DFT results

amorphous MoO3 with 4.1 OH per nm² (a model of molybdenum's native oxide), acetic acid adsorbed, 1.46 nm² cell, gas at 10 Pa by transition-state theory on r2SCAN+rVV10 (remark: not checked against measurements; one patch of a glass that a learned potential made) -> log10 of the equilibrium fractional coverage by the intact molecule, ignoring reactions (250 °C) -2.8
native copper oxide modeled as Cu2O(100) with 5.6 bridging OH nm⁻², reaction Hf(NMe2)4 → Hf(NMe2)3* + NMe2* (Hf(NMe2)4 = tetrakis(dimethylamido)hafnium) at a full inhibitor layer of bis(dimethylamino)dimethylsilane (bound by SiMe2(NMe2)2 + H* → SiC4H12N* + C2H7N; 1.4 per nm²), simulation cell cross-section 1.43 nm² by r2SCAN+rVV10 (remark: not checked against measurements; in the adsorbed product the ligand only bridges to the surface) -> reaction energy (from the separated reactants to the adsorbed products) 0.65 eV
wz-GaN:Be,Sn with 25% Be and 25% Sn as percentages of all cation sites, zero pressure, one Ga24Be12Sn12N48 SQS by r2SCAN+rVV10 -> effective coordination number of Ga 3.9, mean bond length of Ga 1.947 Å, effective coordination number of Be 3.8, mean bond length of Be 1.802 Å, effective coordination number of Sn 4.0, mean bond length of Sn 2.052 Å
S substituting for Ti at the (131) twin boundary in C54 TiSi2, one solute atom per 0.73 nm², with a the shortest axis and c the longest by DFT-PBEsol (remark: not checked against measurements) -> Rice-Wang change in the work of separation per solute atom (negative if embrittling) (solute left where the cleavage finds it) -2.47 eV